Calculated properties

Task: estimate the PBEsol result for TiPt4Al3 [I4/mmm, no. 139] (lattice parameters set to TiRu4Al3 values).
Answer: density of states within about 0.2 eV of the Fermi level 0.431 states/eV per atom

Task: estimate the rev-vdW-DF2 result for GaBNAs [P-6m2, no. 187] (biaxial ε_∥ = +0.5%, (0001) plane).
Answer: energy relative to the unstrained cell 1.060 meV/atom and mean in-plane stress, positive in tension 2.420 GPa